First-principles data

Q: What does r²SCAN give for an O atom (bonded to 3 In and 1 Zn; 2.64 Å from the defect) at an O vacancy (charge 0; the missing O was bonded to 2 In and 2 Zn; nearest metals Zn at 1.4 Å, Zn at 1.5 Å, In at 2.4 Å, In at 2.6 Å and Zn at 3.6 Å) in In-Ga-Zn oxide (amorphous, 3:1:1 metal atomic ratio) (remark: such values missed their lab check; a learned potential made the glass)?
A: The C_Q (e²qQ/h) of ¹⁷O is 2.58 MHz and the EFG asymmetry parameter η is 0.29.

Task: estimate the r²SCAN result for an O vacancy with added H and F near the interface of amorphous HfO2 on amorphous SiO2 (0.3 Å into the amorphous HfO2 from interface 1) (remark: one site in one model; one charge is only metastable; the glass itself may hold the carrier; the same calculation in HSE06 missed its lab check).
Answer: thermodynamic charge-state transition energy (0/-1) measured from the valence band top of amorphous HfO₂ 4.56 eV

Q: What does PBEsol on HSE06 geometries give for Cu_Ge in rutile GeO₂ (charge +1, spin 2, about C2v symmetry, nucleus: Cu with 6 O at 1.90 to 1.98 Å, part of the defect and with the most spin) (remark: transition-metal guests' couplings missed their lab check; not a gapped ground state in this method; the orbital term is left out, and may be large)?
A: The axial hyperfine parameter b of copper-63 (A∥ = a_iso + 2b) is -10.1 MHz.

Q: What does GGA-PBEsol give for wurtzite AlN with Sr on 4.17% of the cation sites and Hf on 4.17% of the cation sites (stress-free, one quasi-random Al44Sr2Hf2N48 cell, uniform polarization reversal through the layered hexagonal structure) (remark: not checked against measurements)?
A: The polarisation switching barrier is 200.1 meV per formula unit, the energy difference between the reversed and initial states at fixed dopant positions is 11.7 meV per formula unit and the P_sp (half the switching charge along c) is 127.3 μC/cm².